HSE run on hydrogen interstitial (H_i) in low-density amorphous InGaZnO4, density 5.53 g/cc, EF at CBM, ½H2 as reference state, 168-atom structure no. 3 (remark: a learned potential made the glass; not checked against measurements; includes a lasting rearrangement of the glass) finished: formation energy at the most stable site (charge -1, as a hydroxyl beside two trapped electrons) = -0.04 eV